Simulation summary

formula & functional & charge state with the lowest formation energy at midgap E_F [e] & most positive stable charge state [e] & q_min (stable charge states) [e] \\
\hline
N substituting for Se beside an empty Se site in the other Se sublayer of an unsupported 2H-WSe₂ monolayer & dielectric-dependent range-separated hybrid r²SCAN & 0.00 & 1 & -1 \\
W adatom on freestanding 1L-WS₂ (2H, biaxial strain ε = +2%) & dielectric-dependent range-separated hybrid r²SCAN & 0.00 & 1 & -1 \\